Simulation summary

Within GGA-PBEsol, γ′-AlNi3 (Pm-3m, No. 221) is found to have a net spin moment of 0.17 μ_B/atom. Experimentally, it has a saturation moment per atom of 0.0563 μB (magnetization measurement).